## Al8Pt4IrCo (#12)
DFT (LDA) results
remark: doubtful: it includes the strain energy of another functional's geometry
energy of mixing ΔE_mix (reference states: CoPt2Al4 and IrPt2Al4, both in space group R-3m): 3.107 meV per atom